{"formula": "TlCdRhI6", "sg": "P312", "xc": "DFT-PBEsol", "me* [m_e]": 0.58}
{"formula": "Hg₂MoWO₈", "sg": "C2", "xc": "r2SCAN+D3(BJ)", "me* [m_e]": 0.81}